Computed values

DFT (r2SCAN) predicts that VWCr2 (F-43m) has a real part of the dielectric constant at a wavelength of 633 nm of 4.5 and an imaginary part of the relative permittivity at 633 nm of 31.

DFT (r2SCAN) predicts that GaZnZrMg (Pmmm, No. 47) has a real part of the dielectric constant at a wavelength of 633 nm of 5.3 and an imaginary part of the relative permittivity at 633 nm of 16.